Computed values

r²SCAN predicts that PtPd5Y6 (space group Cmmm) has an unscreened Drude plasma energy of 5.91 eV, a minimum unscreened plasma energy over polarizations of 5.71 eV, a lowest plasmon energy of 11.18 eV, a negative of the ratio of the real to the imaginary part of the permittivity at 633 nm of 0.69, a solar absorptivity of the opaque material of 39 % and a visible light transmittance of a 10 nm film of 49 %.
r²SCAN gives Rh4La2Ge3P (space group P-4m2) an unscreened Drude plasma energy of 3.74 eV, a minimum unscreened plasma energy over polarizations of 2.75 eV, a lowest plasmon energy of 16.11 eV, a negative of the ratio of the real to the imaginary part of the permittivity at 633 nm of 0.01, a solar absorptivity of the opaque material of 45 % and a visible light transmittance of a 10 nm film of 34 %.
r²SCAN predicts that Th7Pb (space group Fm-3m) has an unscreened Drude plasma energy of 4.19 eV, a lowest plasmon energy of 11.67 eV, a negative of the ratio of the real to the imaginary part of the permittivity at 633 nm of 0.68, a solar absorptivity of the opaque material of 23 %, a visible light transmittance of a 10 nm film of 14 % and a mean ε2 over 800–2500 nm (interband only, no Drude term) of 88.
r²SCAN+rVV10 gives IrRuTe6 (space group P-1) an unscreened Drude plasma energy of 2.73 eV, a minimum unscreened plasma energy over polarizations of 2.33 eV, a lowest plasmon energy of 18.97 eV, a solar absorptivity of the opaque material of 49 %, a visible light transmittance of a 10 nm film of 20 % and a spectral width of the indefinite-permittivity range of 0.00 eV.
r²SCAN gives Rh3Y4Si (space group Pmm2) an unscreened Drude plasma energy of 2.27 eV, a minimum unscreened plasma energy over polarizations of 1.36 eV, a lowest plasmon energy of 13.36 eV, a negative of the ratio of the real to the imaginary part of the permittivity at 633 nm of 0.13, a solar absorptivity of the opaque material of 41 % and a visible light transmittance of a 10 nm film of 22 %.
r²SCAN gives Sn2GaMgSr (space group I-4m2) an unscreened Drude plasma energy of 4.47 eV, a minimum unscreened plasma energy over polarizations of 3.61 eV, a lowest plasmon energy of 12.11 eV, a solar absorptivity of the opaque material of 44 %, a visible light transmittance of a 10 nm film of 20 % and a spectral width of the indefinite-permittivity range of 0.00 eV.
r²SCAN gives Ir3Ti5 (space group P4/mmm) an unscreened Drude plasma energy of 3.04 eV, a minimum unscreened plasma energy over polarizations of 1.85 eV, a lowest plasmon energy of 13.62 eV, a solar absorptivity of the opaque material of 42 %, a visible light transmittance of a 10 nm film of 15 % and a spectral width of the indefinite-permittivity range of 0.00 eV.
r²SCAN gives AlCu4Y (space group Cmmm) an unscreened Drude plasma energy of 6.04 eV, a minimum unscreened plasma energy over polarizations of 5.32 eV, a lowest plasmon energy of 13.35 eV, a negative of the ratio of the real to the imaginary part of the permittivity at 633 nm of 1.5, a solar absorptivity of the opaque material of 29 % and a visible light transmittance of a 10 nm film of 47 %.